First-principles data

a-InZnO (In:Zn = 2:1), In atom (bonded to 5 O; 3.30 Å from the defect) at an O vacancy holding two H (charge +2; as one H on metal and a hydroxyl; the missing O was bonded to 1 In and 2 Zn; nearest metals Zn at 1.7 Å, In at 2.1 Å, Zn at 2.5 Å, In at 3.4 Å and In at 3.5 Å)
functional: r²SCAN
remark: not checked against measurements; a learned potential made the glass; without the cell's charged background, about 0.2 eV higher per unit of positive charge; with the core hole its sign may differ
initial-state In 1s core-level binding energy shift relative to the In average in the defect-free film: 0.24 eV
initial-state ΔBE(In 1s) vs. the same atom without the defect: -0.12 eV

P63mc 4H-SiC with 1.56% substitution of Si by O (7.6×10²⁰ cm⁻³), periodic dopant array (neutral), hexagonal site, first shell 4 C, lattice not relaxed for doping (undoped r2SCAN), Cs point group at the site, without SOC
functional: r²SCAN
remark: not checked against measurements; another form is close in energy, and other methods may prefer it
shift upon doping of the lowest component of the split minority-spin CBM: -0.009 eV
spectral weight of the lowest level of the split conduction band edge (minority spin): 26 %
change in energy with doping of the next-to-lowest level split from the bottom of the conduction band, for minority spin: 0.077 eV
spectral weight of the 2nd-lowest sublevel of the split CB edge for minority spin: 52 %

gaseous LaH(OiPr)2⁻, doublet, anion of: hydridodiisopropoxolanthanum
functional: ωB97X-D3(BJ)
centre-to-ligand La–H distance: 2.238 Å
centre-to-ligand La–O distance: 2.209 Å
bond angle ∠(H–La–O): 107 °
∠O–La–O: 106 °

amorphous mixed oxide of indium, gallium and zinc in the atomic proportions 1:1:2, O atom (bonded to 1 In, 1 Ga and 2 Zn; 2.65 Å from the defect) at an O vacancy with one H 3.1 Å away (charge -1; as H on metal; the missing O was bonded to 1 In, 1 Ga and 2 Zn; the metals nearest to the vacant site are In at 1.7 Å, In at 2.1 Å, Zn at 2.2 Å, Ga at 2.7 Å and Zn at 3.2 Å)
functional: HSE06 on r²SCAN geometries
remark: such values missed their lab check; a learned potential made the glass; metals trap two of the electrons, and in HSE06 such forms are almost never as stable as charge +1; includes a lasting rearrangement of the glass
C_Q (e²qQ/h) of ¹⁷O: 3.36 MHz

amorphous mixed oxide of indium, gallium and zinc in the atomic proportions 10:1:1, O atom (of a hydroxyl; neighbours In at 2.01 Å (which has 5 O), In at 2.16 Å (6 O), In at 2.49 Å (5 O); H at 1.043 Å; 1.04 Å from the defect) at interstitial H (charge +1; as a hydroxyl; nearest metals In at 2.5 Å, In at 2.6 Å, In at 2.6 Å, In at 2.7 Å and In at 3.2 Å), broadening = 1 eV, energy calibrated to expt. ZnO peak
functional: LAK with a full core hole on r²SCAN geometries
remark: not checked against measurements; a learned potential made the glass
peak absorption cross section at the oxygen K edge (1st peak out of 2): 0.55 Mb
O K-edge XAS intensity at the top of peak 2 of 2 (as a cross section): 1.21 Mb

SnAu (space group P63/mmc, hexagonal), cleavage fracture on (0001) planes, NiAs-type, cleaved between atomic layers 1.40 Å apart to give Sn- and Au-terminated surfaces
functional: r²SCAN
unrelaxed separation energy at an opening displacement of 1.4 Å: 1.297 J m⁻²
unrelaxed separation energy at an opening displacement of 1.9 Å: 1.592 J m⁻²
unrelaxed separation energy at an opening displacement of 2.6 Å: 1.822 J m⁻²
unrelaxed separation energy at an opening displacement of 3.6 Å: 1.950 J m⁻²
rigid separation energy in the large-separation limit: 1.993 J m⁻²

Zn7MgSe8 (space group F-43m, cubic), Ga_Zn, site 24g of an ordered alloy, 4 Se neighbours, ⟨d⟩ = 2.46 Å
functional: HSE
nearest-neighbor Ga-Se distance (charge state +1): 2.42 Å
displacement of Ga from the lattice site in charge state +1: 0.00 Å

adsorbate-free Al (111) facet, Al atom (in C2H6Al; bonded to 2 C, and to 2 Al of the surface) of the adsorbed product of the step AlHMe2 → AlMe2* + H*, at a coverage of 0.91/nm²
functional: r²SCAN+rVV10
remark: the product may have lower forms
minimum Al–C bond length: 1.97 Å
max. Al-C bond distance: 1.98 Å
shortest bond length Al-Al (to the surface): 2.71 Å
longest bond length Al-Al (to the surface): 2.81 Å
height above the topmost non-hydrogen atom of the adsorbate-free surface: 2.3 Å

MoF6 on the Si-terminated (110) surface of Mo3Si precovered with 5.2 I/nm², slab area 1.35 × 10⁻¹⁴ cm² per cell
functional: r²SCAN+rVV10//rev-vdW-DF2
remark: the same calculation in rev-vdW-DF2 missed its lab check on clean surfaces
energy of adsorption (negative = exothermic): -2.19 eV
adsorption energy penalty vs. the clean surface (positive = weaker binding): 0.40 eV

LaCl3 (10-10) surface, reaction La* + Cl* + CH3OH(g) → La(OCH3)* + HCl(g) at a top La atom (originally bonded to 8 Cl), periodic surface cell, 1.96 nm² in area
functional: RPBE//r²SCAN+rVV10
remark: not checked against measurements
ligand uptake energy (negative = exothermic): 0.61 eV

Si(100)-(2×1), with one H on each dimer atom, after adding 2.5 HCl per nm², one impact of a neutral 25 eV Ar atom, target at 0 K, bombarded at normal incidence, line of incidence 0.89 Å from H (0.8 Å below the surface) and 0.40 Å from Si (2.1 Å below), depth zero at the highest host atom, negative on the vacuum side
functional: r²SCAN molecular dynamics
remark: one trajectory, not a mean
substrate kinetic energy Ek at 1.2 fs: 0.00 eV
substrate kinetic energy Ek at 7.1 fs: 0.00 eV
substrate kinetic energy Ek at 13.1 fs: 0.09 eV
substrate kinetic energy Ek at 19 fs: 1.13 eV
substrate kinetic energy Ek at 25.6 fs: 1.33 eV
substrate kinetic energy Ek at 31.2 fs: 4.30 eV

glassy Na2Si2O5, one He atom, at one cell's bottleneck, in a ring of 3 Na, 2 Si and 5 O atoms, centred 1.96 Å from the nearest atom of the undisturbed glass, closest contact He to Na 2.12 Å
functional: PBE0-D3(BJ) on r²SCAN+rVV10 geometries
remark: not checked against measurements; a learned potential made the glass
bottleneck energy of the easiest permeation path through the glass, relative to the permeant in vacuum: 0.40 eV
diffusion barrier (highest point on the lowest-barrier path through the glass, relative to the lowest-energy site): 0.45 eV

glassy InGaZnO4, reaction Ga-O + H2O → Ga-OH + H-O of one molecule with one Ga-O bond, typical 1.87 Å bond, attacked Ga [5 O], leaving O [1 Ga, 2 Zn, 1 In, 103°, 106° and 131° to the bond]
functional: r²SCAN+rVV10
remark: a learned potential made the glass; other bonds change too; the attacked bond doesn't fully break
ZPE correction to ΔE_rxn (relative to the separated gas molecule and glass): 0.09 eV

a-GaZnO (Ga:Zn = 5:1), Ga atom (neighbours O at 1.82, 1.83, 1.84 and 1.93 Å; nearest metal Ga at 3.05 Å; 2.35 Å from the defect) at an O vacancy (charge +2; the missing O was bonded to 2 Ga and 1 Zn; nearest metals Ga at 1.6 Å, Ga at 2.4 Å, Zn at 2.8 Å, Ga at 3.4 Å and Ga at 3.6 Å)
functional: r²SCAN
remark: such values missed their lab check; a learned potential made the glass
⁷¹Ga quadrupolar coupling constant C_Q: 22.6 MHz
asymmetry ηQ of the quadrupole coupling tensor: 0.43

rutile (titanium(IV) oxide), Pd_Ti, charge -2, spin 1, about D2h symmetry, nucleus: Ti with 6 O at 1.86 to 2.01 Å, 2.93 Å from the atom with the most spin, mean of 2 alike
functional: DD-PBE0 on HSE06 geometries
remark: hardly checked against measurements for such a metal; the orbital term is left out, and may be large
A_dip(⁴⁷Ti) (A∥ = A_iso + 2A_dip): 0.15 MHz

rutile tin(IV) oxide (space group P42/mnm, tetragonal), Nb_Sn–Ga_Sn center, charge +1, spin 1/2, about Cs symmetry, nucleus: Sn with 6 O at 2.02 to 2.21 Å, 2.21 Å from the atom with the most spin, mean of 2 alike
functional: DD-PBE0 on HSE06 geometries
Voronoi spin population of the atom: -0.006 electrons

H2O(ads) on Ir(211) precovered with cyclopentadienyl (Cp) groups at 1.6 per nm², slab area 1.82 × 10⁻¹⁴ cm² per cell
functional: rev-vdW-DF2
nearest-neighbour O_ads–Ir_surf distance: 2.30 Å
largest O-H bond length inside the adsorbate: 0.99 Å

polar orthorhombic hafnium(IV) oxide (space group Pca21, orthorhombic), Ta_Hf–Sc_Hf center, charge +1, spin 1/2, about C1 symmetry, nucleus: Hf with 7 O at 2.01 to 2.24 Å, 2.24 Å from the atom with the most spin
functional: HSE
remark: the electron may be partly the host's own; the isotropic part lacks core polarization
isotropic hyperfine coupling constant of ¹⁷⁷Hf: -15.3 MHz
¹⁷⁷Hf dipolar HFC A_dip (A∥ = A_iso + 2A_dip): -0.70 MHz

α-cristobalite SiO2(101) surface with 4.9 single silanol groups per nm², band of the O-H stretch of weakly hydrogen-bonded OH bonded to Si (one mode per cell) at the reacting site after the step O-HfCl3* + H2Se → O-HfCl2(SeH)* + HCl (earlier: HfCl4 binds at O-H and loses Cl as HCl), computational cell 1.6 nm² in area
functional: GGA-PBEsol
remark: such values missed their lab check in r2SCAN+rVV10; the product may have lower forms
harm. freq.: 3198 1/cm

a-InGaO (In:Ga = 1:2), metal with a share of the trapped electrons at an O vacancy holding one H (charge -1; with two electrons trapped on metals)
functional: r²SCAN
remark: such values missed their lab check, which had only other elements; a learned potential made the glass; some sites may ionize in a larger cell; some sites aren't minima in HSE06; some sites include a lasting rearrangement of the glass; most sites are probably less stable than at charge +1
absolute value of C_Q(¹¹⁵In), averaged over the 6 sites with 5-fold oxygen coordination: 249 MHz

non-crystalline In2O3, O atom (bonded to 4 In at 2.10 to 2.31 Å), defect-free quenched configuration #6
functional: LAK on r²SCAN geometries
remark: such values missed their lab check; a learned potential made the glass
C_Q (e²qQ/h) of ¹⁷O: 1.92 MHz

zinc blende Al0.67Sc0.33N with Mg on 4.17% of the cation sites and Si on 4.17% of the cation sites, stress-free, one quasi-random Al28Sc16Si2Mg2N48 cell
functional: GGA-PBEsol
remark: not checked against measurements
E − Ewz: 92.2 meV per formula unit

bare (0001)-oriented slab of hexagonal La2O3, surface O atom (bonded to O and 3 La; 1.5 Å below the adsorbate-free surface's top heavy atom) beside reacted XeF2 (split into Xe (on La) and 2 × F (on La)), at a coverage of 0.83/nm²
functional: PBEsol ΔSCF on r²SCAN+rVV10 geometries
remark: its lab check passed, but had no case like this; the substrate's O line converged slowly; other products may be lower; a little less sure, as it converged slowly
O 1s core-level shift with respect to the substrate line: 2.89 eV

Sn4Ni3 (space group C2/m, monoclinic), Ni3Sn4-type structure, b < c < a setting, β = 105°, uniaxial tension along [001], all other stress components relaxed
functional: r²SCAN
tensile Cauchy stress σ at a strain of 1%: 1.38 GPa
tensile Cauchy stress σ at a strain of 2.5%: 3.14 GPa
tensile Cauchy stress σ at a strain of 5%: 5.49 GPa
tensile Cauchy stress σ at a strain of 7.5%: 6.93 GPa
tensile Cauchy stress σ at a strain of 8.8%: 7.35 GPa
tensile Cauchy stress σ at a strain of 10%: 7.54 GPa

aniline adsorbed on amorphous Si3N4 with 4.3 F and 4.3 NH per nm², molecular adsorption, coverage 0.86 nm⁻²
functional: RPBE-D3//r²SCAN+rVV10
remark: not checked against measurements; one small patch, and a learned potential made the glass; the surface is metastable, as it has a lower form
adsorption energy, defined as E(adsorbate/surface) − E(surface) − E(free adsorbate): -0.87 eV

interstitial O2 in amorphous Ga-Zn-O (Ga:Zn = 1:1), Fermi energy at the conduction band edge, relative to gaseous O2
functional: HSE06 (relaxed in HSE06)
remark: a learned potential made the glass; not checked against measurements, and a related check on crystals missed; without dispersion
site-to-site standard deviation of the formation energy E_f in the 0 charge state (sites beside voids): 0.27 eV
site-to-site standard deviation of the formation energy E_f in the -1 charge state (sites beside voids): 0.43 eV
site-to-site standard deviation of the formation energy E_f in the -2 charge state (sites beside voids): 0.31 eV

a-InGaO (In:Ga = 1:1), H atom (of a hydroxyl; nearest O at 1.040 and 1.44 Å; its O has Ga at 1.89 Å (which has 4 O), In at 2.16 Å (5 O), In at 2.61 Å (6 O)) at interstitial H (charge +1; as a hydroxyl; nearest metals Ga at 2.4 Å, Ga at 2.7 Å, In at 2.8 Å, In at 2.8 Å and In at 2.8 Å)
functional: r²SCAN
remark: such values missed their lab check, which had only other elements; a learned potential made the glass
²H QCC (C_Q): 0.117 MHz
asymmetry ηQ of the quadrupole coupling tensor: 0.10

amorphous In-Zn oxide (In:Zn = 1:2), In atom (bonded to 5 O; 3.76 Å from the defect) at interstitial H (charge -1; as a hydroxyl; nearest metals Zn at 2.5 Å, In at 2.8 Å, Zn at 2.9 Å, Zn at 3.1 Å and In at 3.1 Å)
functional: HSE06 on r²SCAN geometries
remark: such values missed their lab check, which had only other elements; a learned potential made the glass; it may ionize in a larger cell; metals trap two of the electrons, and in HSE06 such forms are almost never as stable as charge +1
¹¹⁵In quadrupolar coupling constant C_Q: -170 MHz

a-InZnO (In:Zn = 5:1), O atom (of a hydroxyl; neighbours Zn at 2.01 Å (which has 4 O), In at 2.17 Å (5 O); H at 0.968 Å; 0.97 Å from the defect) at interstitial H (charge +1; as a hydroxyl; nearest metals Zn at 2.4 Å, In at 2.7 Å, In at 2.8 Å, In at 3.0 Å and In at 3.5 Å)
functional: HSE06 ΔSCF on r²SCAN geometries
remark: a learned potential made the glass; without the cell's charged background, about 0.2 eV higher per unit of positive charge
O 1s core-level binding energy shift relative to the O average in the defect-free film: 1.25 eV

anatase TiO2 co-doped with 1 Bi on Ti and 1 F on O sites per 16 formula units, most favorable arrangement found, P1 symmetry, no external stress
functional: r²SCAN+rVV10
remark: not checked against measurements; functionals give different space groups
average Ti–ligand bond length: 1.942 Å
shortest Ti–ligand distance: 1.819 Å
Ti effective coordination number: 5.8
largest deviation of Ti from its ideal lattice site: 0.24 Å
average Bi–ligand bond length: 2.261 Å
shortest Bi–ligand distance: 2.170 Å

hydroxylated α-Al2O3(1-102) slab bearing 4.1 terminal and 4.1 bridged OH per square nanometer of surface, band of the antisymmetric deformation of CH3 bonded to Si (6 modes per cell) at the reacting site after the step O-H* + SiMe3(NMe2) → O-SiMe3* + HNMe2, computational cell 1.2 nm² in area
functional: r²SCAN+rVV10
remark: such values missed their lab check in r2SCAN+rVV10; the product may have lower forms
harmonic wave number of the lowest-energy mode in the band: 1434 1/cm
max. harmonic freq. in the band: 1477 1/cm

w-aluminium nitride, V_N–Sc_Al center, charge -1, spin 1, about Cs symmetry, nucleus: Al with 4 N at 1.86 to 1.90 Å, 5.3 Å from the atom with the most spin, mean of 2 alike
functional: HSE
²⁷Al CQ: 2.25 MHz
asymmetry of the EFG tensor: 0.83
Voronoi spin population of the atom: 0.010 electrons
s-orbital spin population in the atom's PAW sphere: 0.003 electrons
site-projected net spin of p character (PAW sphere): 0.004 electrons
atomic d spin population ρd (PAW sphere): 0.001 electrons